TiZrS₃ [C2/m] was studied in r²SCAN, where its V/N equals 19.4 Å^3/atom.